Calculated properties

gas-phase reaction [SiMe2]2 → 2 SiMe2 by a collision-limit estimate on CCSD(T)//PBE0-D3(BJ) (remark: not checked against measurements) -> log10 of an upper bound on the high-pressure rate constant in s⁻¹ at 200 °C -4.8, log10 of an upper bound on the high-pressure rate constant in s⁻¹ at 300 °C -0.6, log10 of an upper bound on the high-pressure rate constant in s⁻¹ at 400 °C 2.3
gas-phase reaction Ag(Me-amd) → Ag + Me-amd, Me-amd: N,N'-dimethylacetamidinato by a collision-limit estimate on CCSD(T)//PBE0-D3(BJ) (remark: not checked against measurements; the program warned about an electronic state) -> log10 of an upper bound on the high-pressure rate constant in s⁻¹ at 200 °C -7.2, log10 of an upper bound on the high-pressure rate constant in s⁻¹ at 300 °C -3.1, log10 of an upper bound on the high-pressure rate constant in s⁻¹ at 400 °C -0.2
gas-phase reaction AsH2(hmds) → AsH2 + hmds, hmds: bis(trimethylsilyl)amido by a collision-limit estimate on r²SCAN-D4//PBE0-D3(BJ) (remark: not checked against measurements) -> log10 of an upper bound on the high-pressure rate constant in s⁻¹ at 200 °C -8.9, log10 of an upper bound on the high-pressure rate constant in s⁻¹ at 300 °C -3.9, log10 of an upper bound on the high-pressure rate constant in s⁻¹ at 400 °C -0.5
gas-phase reaction MgBr2 → MgBr + Br by a collision-limit estimate on ωB97M(2)//PBE0-D3(BJ) (remark: not checked against measurements) -> log10 of an upper bound on the high-pressure rate constant in s⁻¹ at 200 °C -26.4, log10 of an upper bound on the high-pressure rate constant in s⁻¹ at 300 °C -18.9, log10 of an upper bound on the high-pressure rate constant in s⁻¹ at 400 °C -13.6
gas-phase reaction GaCl2(NCO) → GaCl2 + NCO by a collision-limit estimate on CCSD(T)//PBE0-D3(BJ) (remark: not checked against measurements) -> log10 of an upper bound on the high-pressure rate constant in s⁻¹ at 200 °C -26.6, log10 of an upper bound on the high-pressure rate constant in s⁻¹ at 300 °C -18.7, log10 of an upper bound on the high-pressure rate constant in s⁻¹ at 400 °C -13.2
gas-phase reaction AlMe2(SiCl3) → AlMe2 + SiCl3 by a collision-limit estimate on r²SCAN-D4//PBE0-D3(BJ) (remark: not checked against measurements) -> log10 of an upper bound on the high-pressure rate constant in s⁻¹ at 200 °C -13.3, log10 of an upper bound on the high-pressure rate constant in s⁻¹ at 300 °C -7.8, log10 of an upper bound on the high-pressure rate constant in s⁻¹ at 400 °C -4.0
the gas-phase reaction SeMe(OMe) → SeMe + OMe by a collision-limit estimate on CCSD(T)//PBE0-D3(BJ) (remark: not checked against measurements) -> log10 of an upper bound on the high-pressure rate constant in s⁻¹ at 200 °C -6.8, log10 of an upper bound on the high-pressure rate constant in s⁻¹ at 300 °C -2.5, log10 of an upper bound on the high-pressure rate constant in s⁻¹ at 400 °C 0.5
the gas-phase reaction AlH2(NEtMe) → AlH(NEtMe) + H by a collision-limit estimate on PBE0-D3(BJ) (remark: not checked against measurements) -> log10 of an upper bound on the high-pressure rate constant in s⁻¹ at 200 °C -20.8, log10 of an upper bound on the high-pressure rate constant in s⁻¹ at 300 °C -14.3, log10 of an upper bound on the high-pressure rate constant in s⁻¹ at 400 °C -9.8
the gas-phase reaction Pb(OH) → Pb + OH by a collision-limit estimate on ωB97M(2)//PBE0-D3(BJ) (remark: not checked against measurements; spin-orbit coupling is treated only roughly) -> log10 of an upper bound on the high-pressure rate constant in s⁻¹ at 200 °C -15.4, log10 of an upper bound on the high-pressure rate constant in s⁻¹ at 300 °C -10.1, log10 of an upper bound on the high-pressure rate constant in s⁻¹ at 400 °C -6.5
gas-phase reaction InBr3(OMe2) → InBr3 + Me2O by a collision-limit estimate on ωB97M(2)//PBE0-D3(BJ) (remark: not checked against measurements) -> log10 of an upper bound on the high-pressure rate constant in s⁻¹ at 200 °C 7.3, log10 of an upper bound on the high-pressure rate constant in s⁻¹ at 300 °C 9.1, log10 of an upper bound on the high-pressure rate constant in s⁻¹ at 400 °C 10.4
gas-phase reaction BiH2(NEt2) → BiH2 + NEt2 by a collision-limit estimate on CCSD(T)//PBE0-D3(BJ) (remark: not checked against measurements) -> log10 of an upper bound on the high-pressure rate constant in s⁻¹ at 200 °C 0.4, log10 of an upper bound on the high-pressure rate constant in s⁻¹ at 300 °C 3.5, log10 of an upper bound on the high-pressure rate constant in s⁻¹ at 400 °C 5.7
the gas-phase reaction SeCl(OEt) → SeCl + OEt by a collision-limit estimate on CCSD(T)//PBE0-D3(BJ) (remark: not checked against measurements) -> log10 of an upper bound on the high-pressure rate constant in s⁻¹ at 200 °C -7.4, log10 of an upper bound on the high-pressure rate constant in s⁻¹ at 300 °C -2.9, log10 of an upper bound on the high-pressure rate constant in s⁻¹ at 400 °C 0.3